DFT results

Task: estimate the r2SCAN+rVV10 result for a surface Cu atom (bonded to 9 Cu, and to Si of the adsorbate; level with the adsorbate-free surface's top heavy atom; one of 3 alike) beside reacted SiI4 (split into ISi (on Cu) and 3 × I (on Cu)) on adsorbate-free Cu (111) facet (adsorbed at an areal density of 1.14/nm²) (remark: other products may be lower).
Answer: shortest bond length Cu-Cu 2.45 Å, longest bond length Cu-Cu 2.60 Å and bond length Cu-Si (to the adsorbate) 2.24 Å